Q: What does r2SCAN+rVV10 give for Ru(0001) with 25% of its top-layer atoms replaced by Zr (remark: the added element's arrangement is assumed)?
A: The mean d-band energy of surface-layer Ru relative to the Fermi energy is -1.38 eV and the mean d-band energy of surface-layer Zr relative to the Fermi energy is 1.25 eV.